At the r2SCAN meta-GGA level, a dilute Cu solute in HfCoSi [Pnma] (remark: it replaces Co) shows a heat of solution at saturation of 0.15 eV and a change of volume of 1.9 Å³ per solute atom.
At the r2SCAN with HSE06 band edges level, C on the N site (CN) in AlGa3N4 [Cm, No. 8] (site 2a at 0.44 0 0.77) shows a transition level above valence band (0/-1) of 1.22 eV and a transition level below conduction band (0/-1) of 2.50 eV.
At the r2SCAN meta-GGA level, the (110) surface of GaFe14Ge [Cmmm, No. 65] (outermost layer Fe3Ga, subsurface 4 Fe and, on the other side, outermost layer 4 Fe, subsurface Fe3Ge) shows a mean surface energy of 2.35 J/m² and a mean tensile surface stress averaged over directions of 1.7 N/m.
At the r2SCAN meta-GGA level, the (100) surface of Ga2RhRu [Fm-3m, No. 225] (outermost layer half a plane of Ga, subsurface RuRh) shows a work function of 4.7 eV.